trigonal Hg3ZnSeSTe2 (space group P3m1) (1 + 1 superlattice) was studied in Stillinger-Weber (force field), where its Hill shear modulus equals 18.15 GPa, its Hill Young's modulus E_H equals 48.75 GPa, its elastic stiffness constant C11 equals 73.17 GPa, its elastic stiffness constant C12 equals 39.78 GPa, its elastic stiffness constant C13 equals 38.64 GPa and its elastic stiffness constant C33 equals 87.14 GPa.
Within PET-OMat-S (machine-learned potential), rhombohedral BaSrFeRuO6 (space group R-3m) (2 + 2 superlattice) is found to have a Hill shear modulus of 79.29 GPa, a Hill Young's modulus E_H of 201.5 GPa, a ν (Hill average) of 0.270, a polycrystalline longitudinal elastic wave velocity v_l of 6.384 km/s, a shear sound speed (polycrystalline) of 3.581 km/s and a θ_D from the mean sound velocity of 506.8 K.
tetragonal YScN2 (space group P4/mmm) (1 + 1 superlattice) was studied in vdW-DF-cx, where its Hill shear modulus equals 138.2 GPa, its Hill Young's modulus E_H equals 328.8 GPa, its ν (Hill average) equals 0.189, its polycrystalline longitudinal elastic wave velocity v_l equals 8.344 km/s, its shear sound speed (polycrystalline) equals 5.166 km/s and its θ_D from the mean sound velocity equals 721.8 K.
orthorhombic Hf2V2FeRuNi2 (space group Pmm2) (1 + 1 superlattice) was studied in PET-OMat-S (machine-learned potential), where its Hill shear modulus equals 48.06 GPa, its Hill Young's modulus E_H equals 132.0 GPa, its ν (Hill average) equals 0.374, its polycrystalline longitudinal elastic wave velocity v_l equals 4.733 km/s, its shear sound speed (polycrystalline) equals 2.126 km/s and its θ_D from the mean sound velocity equals 294.0 K.
hcp elemental silver was studied in EAM (force field), where its Hill shear modulus equals 30.09 GPa, its Hill Young's modulus E_H equals 82.39 GPa, its elastic stiffness constant C11 equals 152.6 GPa, its elastic stiffness constant C12 equals 92.89 GPa, its elastic stiffness constant C13 equals 68.86 GPa and its elastic stiffness constant C33 equals 178.0 GPa. Experiment gives Ag (Fm-3m) a Young's modulus of 82.7 GPa (293 K, isotropic aggregate). Experiment gives Ag (fcc, Fm-3m) a shear modulus of 30.3 GPa.
monoclinic LaYTa2O8 (space group Cm) (1 + 1 superlattice) was studied in SevenNet-l3i5 (machine-learned potential), where its Hill shear modulus equals 60.45 GPa, its Hill Young's modulus E_H equals 153.1 GPa, its maximum zone-centre phonon frequency ω_max of the modelled cell equals 841.5 1/cm, its ν (Hill average) equals 0.266, its polycrystalline longitudinal elastic wave velocity v_l equals 5.137 km/s and its shear sound speed (polycrystalline) equals 2.899 km/s.
Within PET-OMat-S (machine-learned potential), rhombohedral Nb2Co3Ru (space group R-3m) is found to have a Hill shear modulus of 97.96 GPa, a Hill Young's modulus E_H of 256.4 GPa, an elastic stiffness constant C11 of 353.0 GPa, an elastic stiffness constant C12 of 147.7 GPa, an elastic stiffness constant C13 of 160.4 GPa and an elastic stiffness constant C33 of 367.6 GPa.
Within SevenNet-0 (machine-learned potential), K2ZnCdF6 (space group P4/mmm) (1 + 1 superlattice) is found to have a Hill shear modulus of 23.98 GPa, a Hill Young's modulus E_H of 63.32 GPa, a ν (Hill average) of 0.320, a polycrystalline longitudinal elastic wave velocity v_l of 4.879 km/s, a shear sound speed (polycrystalline) of 2.508 km/s and a θ_D from the mean sound velocity of 331.1 K.
Within PET-OMat-S (machine-learned potential), orthorhombic Zr3SiC (space group Cmcm) is found to have a Hill shear modulus of 85.71 GPa, a Hill Young's modulus E_H of 215.6 GPa, a ν (Hill average) of 0.258, a polycrystalline longitudinal elastic wave velocity v_l of 6.583 km/s, a shear sound speed (polycrystalline) of 3.761 km/s and a θ_D from the mean sound velocity of 482.0 K.
monoclinic Ta4Al3Si3 (space group P2/m) (1 + 1 superlattice) was studied in PET-OMat-S (machine-learned potential), where its Hill shear modulus equals 81.86 GPa, its Hill Young's modulus E_H equals 208.6 GPa, its ν (Hill average) equals 0.274, its polycrystalline longitudinal elastic wave velocity v_l equals 5.301 km/s, its shear sound speed (polycrystalline) equals 2.957 km/s and its θ_D from the mean sound velocity equals 390.9 K.
Within SevenNet-0 (machine-learned potential), tetragonal Ba2NiPtRu2Ge4 (space group P-4m2) (1 + 1 superlattice) is found to have a Hill shear modulus of 19.24 GPa, a Hill Young's modulus E_H of 52.01 GPa, a ν (Hill average) of 0.352, a polycrystalline longitudinal elastic wave velocity v_l of 3.271 km/s, a shear sound speed (polycrystalline) of 1.563 km/s and a θ_D from the mean sound velocity of 188.1 K.
tetragonal WMoRuRh (space group P4mm) (1 + 1 superlattice) was studied in PET-OMat-S (machine-learned potential), where its Hill shear modulus equals 129.0 GPa, its Hill Young's modulus E_H equals 333.6 GPa, its maximum zone-centre phonon frequency ω_max of the modelled cell equals 206.9 1/cm, its ν (Hill average) equals 0.293, its polycrystalline longitudinal elastic wave velocity v_l equals 5.719 km/s and its shear sound speed (polycrystalline) equals 3.092 km/s.
monoclinic AgAuCu4 (space group C2/m) (2 + 2 superlattice) was studied in MACE-MPA-0 (machine-learned potential), where its Hill shear modulus equals 36.83 GPa, its Hill Young's modulus E_H equals 100.3 GPa, its ν (Hill average) equals 0.362, its polycrystalline longitudinal elastic wave velocity v_l equals 3.939 km/s, its shear sound speed (polycrystalline) equals 1.833 km/s and its θ_D from the mean sound velocity equals 254.3 K.
CuIrAl10 (space group Pmmm) (1 + 1 superlattice) was studied in PET-MAD-S 1.6 (machine-learned potential), where its Hill shear modulus equals 48.08 GPa, its Hill Young's modulus E_H equals 124.1 GPa, its ν (Hill average) equals 0.290, its polycrystalline longitudinal elastic wave velocity v_l equals 5.814 km/s, its shear sound speed (polycrystalline) equals 3.160 km/s and its θ_D from the mean sound velocity equals 424.6 K.
Within PET-OMat-S (machine-learned potential), orthorhombic TaMoCoRh (space group Pmmm) is found to have a Hill shear modulus of 83.22 GPa, a Hill Young's modulus E_H of 223.0 GPa, a maximum zone-centre phonon frequency ω_max of the modelled cell of 235.0 1/cm, a ν (Hill average) of 0.340, a polycrystalline longitudinal elastic wave velocity v_l of 5.217 km/s and a shear sound speed (polycrystalline) of 2.570 km/s.
orthorhombic VMnCr (space group Cmme) (2 + 2 superlattice) was studied in PET-OMat-S (machine-learned potential), where its Hill shear modulus equals 102.8 GPa, its Hill Young's modulus E_H equals 263.9 GPa, its ν (Hill average) equals 0.284, its polycrystalline longitudinal elastic wave velocity v_l equals 6.781 km/s, its shear sound speed (polycrystalline) equals 3.724 km/s and its θ_D from the mean sound velocity equals 543.0 K.
Zr2CN (space group P4/mmm) (1 + 1 superlattice) was studied in PET-MAD-S 1.6 (machine-learned potential), where its Hill shear modulus equals 158.6 GPa, its Hill Young's modulus E_H equals 380.9 GPa, its ν (Hill average) equals 0.201, its polycrystalline longitudinal elastic wave velocity v_l equals 7.854 km/s, its shear sound speed (polycrystalline) equals 4.806 km/s and its θ_D from the mean sound velocity equals 678.9 K.
orthorhombic Sr2LiCuP2 (space group Pmm2) (2 + 2 superlattice) was studied in HSE12, where its Hill shear modulus equals 39.63 GPa, its Hill Young's modulus E_H equals 96.04 GPa, its ν (Hill average) equals 0.212, its polycrystalline longitudinal elastic wave velocity v_l equals 5.241 km/s, its shear sound speed (polycrystalline) equals 3.169 km/s and its θ_D from the mean sound velocity equals 374.6 K.
Within PET-OMat-S (machine-learned potential), monoclinic CoPdPt6Si4 (space group Pm) is found to have a Hill shear modulus of 32.85 GPa, a Hill Young's modulus E_H of 92.71 GPa, a maximum zone-centre phonon frequency ω_max of the modelled cell of 449.3 1/cm, a ν (Hill average) of 0.411, a polycrystalline longitudinal elastic wave velocity v_l of 3.974 km/s and a shear sound speed (polycrystalline) of 1.544 km/s.
Within MACE-MPA-0 (machine-learned potential), orthorhombic Pt2Pd2Fe3Co3 (space group Pmn21) (2 + 2 superlattice) is found to have a Hill shear modulus of 60.51 GPa, a Hill Young's modulus E_H of 162.6 GPa, a ν (Hill average) of 0.343, a polycrystalline longitudinal elastic wave velocity v_l of 4.649 km/s, a shear sound speed (polycrystalline) of 2.271 km/s and a θ_D from the mean sound velocity of 319.7 K.
Within PET-OMat-S (machine-learned potential), cubic Pd6AlIn (space group Fm-3m) (1 + 1 superlattice) is found to have a Hill shear modulus of 37.43 GPa, a Hill Young's modulus E_H of 103.3 GPa, a ν (Hill average) of 0.381, a polycrystalline longitudinal elastic wave velocity v_l of 4.335 km/s, a shear sound speed (polycrystalline) of 1.904 km/s and a θ_D from the mean sound velocity of 255.6 K.
Ir2SiGeP2 (space group Pm) (1 + 1 superlattice) was studied in PBEsol, where its Hill shear modulus equals 120.5 GPa, its Hill Young's modulus E_H equals 300.3 GPa, its maximum zone-centre phonon frequency ω_max of the modelled cell equals 482.5 1/cm, its ν (Hill average) equals 0.246, its polycrystalline longitudinal elastic wave velocity v_l equals 6.019 km/s and its shear sound speed (polycrystalline) equals 3.495 km/s.
rhombohedral V3Cr3Au2 (space group R32) (1 + 1 superlattice) was studied in SevenNet-0 (machine-learned potential), where its Hill shear modulus equals 42.08 GPa, its Hill Young's modulus E_H equals 117.2 GPa, its maximum zone-centre phonon frequency ω_max of the modelled cell equals 213.4 1/cm, its ν (Hill average) equals 0.393, its polycrystalline longitudinal elastic wave velocity v_l equals 4.789 km/s and its shear sound speed (polycrystalline) equals 2.010 km/s.
monoclinic Mo2SiP (space group P21/c) (2 + 2 superlattice) was studied in PET-OMAD-S (machine-learned potential), where its Hill shear modulus equals 107.1 GPa, its Hill Young's modulus E_H equals 273.0 GPa, its ν (Hill average) equals 0.274, its polycrystalline longitudinal elastic wave velocity v_l equals 6.903 km/s, its shear sound speed (polycrystalline) equals 3.849 km/s and its θ_D from the mean sound velocity equals 524.3 K.
orthorhombic IrSiP (space group Pmn21) was studied in PET-OMAD-S (machine-learned potential), where its Hill shear modulus equals 121.4 GPa, its Hill Young's modulus E_H equals 300.9 GPa, its maximum zone-centre phonon frequency ω_max of the modelled cell equals 520.4 1/cm, its ν (Hill average) equals 0.239, its polycrystalline longitudinal elastic wave velocity v_l equals 6.160 km/s and its shear sound speed (polycrystalline) equals 3.606 km/s.
Within MACE-MPA-0 (machine-learned potential), MnCdSe2 (space group P-3m1) (1 + 1 superlattice) is found to have a Hill shear modulus of 14.87 GPa, a Hill Young's modulus E_H of 41.40 GPa, a maximum zone-centre phonon frequency ω_max of the modelled cell of 159.8 1/cm, a ν (Hill average) of 0.392, a polycrystalline longitudinal elastic wave velocity v_l of 3.717 km/s and a shear sound speed (polycrystalline) of 1.567 km/s.
HfTiIr2 (space group Pmma) (2 + 2 superlattice) was studied in SevenNet-l3i5 (machine-learned potential), where its Hill shear modulus equals 50.26 GPa, its Hill Young's modulus E_H equals 140.1 GPa, its ν (Hill average) equals 0.394, its polycrystalline longitudinal elastic wave velocity v_l equals 4.310 km/s, its shear sound speed (polycrystalline) equals 1.804 km/s and its θ_D from the mean sound velocity equals 239.0 K.
MgAlGaSe4 (space group P2) (2 + 2 superlattice) was studied in PET-OMAD-S (machine-learned potential), where its Hill shear modulus equals 19.72 GPa, its Hill Young's modulus E_H equals 50.89 GPa, its ν (Hill average) equals 0.290, its polycrystalline longitudinal elastic wave velocity v_l equals 3.994 km/s, its shear sound speed (polycrystalline) equals 2.172 km/s and its θ_D from the mean sound velocity equals 247.4 K.
Within PET-MAD-S 1.6 (machine-learned potential), Ca2MgBeSb2H2 (space group P3m1) (1 + 1 superlattice) is found to have a Hill shear modulus of 26.33 GPa, a Hill Young's modulus E_H of 65.93 GPa, an elastic stiffness constant C11 of 90.24 GPa, an elastic stiffness constant C12 of 36.61 GPa, an elastic stiffness constant C13 of 23.05 GPa and an elastic stiffness constant C33 of 63.00 GPa.
Within rigid-ion Morse (force field), SrCaO2 (space group R-3m) (1 + 1 superlattice) is found to have a Hill shear modulus of 52.00 GPa, a Hill Young's modulus E_H of 132.0 GPa, a ν (Hill average) of 0.269, a polycrystalline longitudinal elastic wave velocity v_l of 6.142 km/s, a shear sound speed (polycrystalline) of 3.453 km/s and a θ_D from the mean sound velocity of 461.8 K.
orthorhombic AgGaSeS (space group Pmm2) (1 + 1 superlattice) was studied in PBEsol, where its Hill shear modulus equals 20.07 GPa, its Hill Young's modulus E_H equals 54.64 GPa, its maximum zone-centre phonon frequency ω_max of the modelled cell equals 321.8 1/cm, its ν (Hill average) equals 0.362, its polycrystalline longitudinal elastic wave velocity v_l equals 4.173 km/s and its shear sound speed (polycrystalline) equals 1.943 km/s.
hexagonal Pd4TeS (space group P-6m2) (1 + 1 superlattice) was studied in PET-MAD-S 1.6 (machine-learned potential), where its Hill shear modulus equals 16.56 GPa, its Hill Young's modulus E_H equals 47.68 GPa, its maximum zone-centre phonon frequency ω_max of the modelled cell equals 210.8 1/cm, its ν (Hill average) equals 0.439, its polycrystalline longitudinal elastic wave velocity v_l equals 4.104 km/s and its shear sound speed (polycrystalline) equals 1.350 km/s.